First-principles data

Formula; System; Functional; Remark; Result
SnO₂ (P42/mnm) doped on the O site at an atomic ratio I/(I+O) of 2.08% (1.1×10²¹ cm⁻³); periodic neutral doping, host r2SCAN lattice, single mirror plane at the site, without spin-orbit coupling; LAK on r²SCAN geometries; "the same calculation in HSE06 missed its lab check; another form is close in energy, and other methods may prefer it"; "optical effective mass of the electrons 0.410 m_e; unscreened plasma energy 1.97 eV"
AbbA BcA stacking of ZrSSe (S-Zr-Se, bottom to top) on GaSe; atomic planes listed from the bottom, A/B/C for anions, layers strained to share one in-plane unit cell; rev-vdW-DF2; not checked against measurements; "valence band maximum relative to the vacuum above -6.033 eV; conduction band minimum relative to the vacuum above -5.370 eV"